Computed values

1. Ca3PbS4 (Pmmm): r2SCAN shifted to the HSE06 gap onset of direct absorption at 1 per μm 2.86 eV, calculated onset above band gap 0.19 eV, onset of direct absorption at 10 per μm 3.01 eV, direct absorption at 589 nm 0.00 per μm, efficiency of an ideal solar cell 0.5 μm thick by direct absorption 5.8 %